First-principles data

When Ca2UP2O10 (C2/m) is calculated with PBEsol+U, the volume is 13 A^3/atom.
When rhombohedral SrPb<sub>4</sub>Te<sub>5</sub> (R-3m, rhombohedral) ((0001)-plane biaxial strain: -1.6%) is calculated with DFT (r2SCAN), the strain perpendicular to the (0001) plane is 1.612 %.
We ran DFT (r2SCAN) on cubic RhHf<sub>3</sub> (Pm-3n, cubic) (remark: without LO-TO splitting) and found that its highest optical phonon frequency at Γ is 207 cm-1.
We ran PET-MAD-S 1.6 (machine-learned potential) on rhombohedral In<sub>5</sub>SbAlP<sub>7</sub> (R3m, rhombohedral) (remark: without LO-TO splitting) and found that its highest optical phonon frequency at Γ is 412 cm-1.